Calculated properties

the reaction Ni(tmeda)(C2H5)Cl* → Ni(tmeda)(C2H4)Cl* + H* on Al-terminated NiAl(100), tmeda: tetramethylethylenediamine / harmonic transition-state theory on RPBE//rev-vdW-DF2 (remark: a bond is so stretched that an adsorbate may be little more than its pieces; the path may rise further; only an estimate, as no saddle converged) / log10 of the backward rate constant in s⁻¹ (300 °C, per site at unit coverages) 5.2
dissociation step RhCl(CO)(ad) → RhCl(ad) + CO(ad) on Rh(211) precovered with 5.6 × 10¹⁴ CO/cm², surface cell area 1.07 nm² / harmonic transition-state theory on rev-vdW-DF2 (remark: this method missed its lab check on clean surfaces' barriers; the saddle has no imaginary mode on a rigid slab; the saddle is mainly another motion than the bond's breaking) / log10 of the backward rate constant in s⁻¹ (300 °C, per site at unit coverages) 10.7